Simulation summary

Formula, Case, Theory, Remark, O 1s XPS peak position on a binding-energy scale zeroed at the adsorbate-free surface's vacuum level and calibrated with one measured line [eV], E_B(O 1s) − E_B(substrate O 1s) [eV]
OH-terminated amorphous SiO2 (4.1 OH nm⁻²), "surface O atom (bonded to Si, and to Ta of the adsorbate; 0.4 Å below the adsorbate-free surface's top heavy atom; one of 3 alike) beside the adsorbed product of the step O-H* + (O)2TaCl3* → (O)3TaCl2* + HCl (earlier: TaCl5 binds at O-H and loses Cl as HCl, then the grafted group loses Cl as HCl to another O-H), areal coverage of 0.69 per square nanometer", HSE06 ΔSCF on r2SCAN+rVV10 geometries, "its lab check passed, but had no case like this; one small patch, and a learned potential made the glass; the surface is metastable, as it has a lower form; the product may have lower forms", 537.81, -0.36